Calculated properties

Sc4NS in C2/m, (010) surface, slab thickness = 6.7 Å | HSE06 | vacuum work function 3.15 eV
Ga2BAs3 in I-4m2, (100) surface, 5.6 Å film | MS-PBEl (remark: doubtful) | vacuum work function 4.88 eV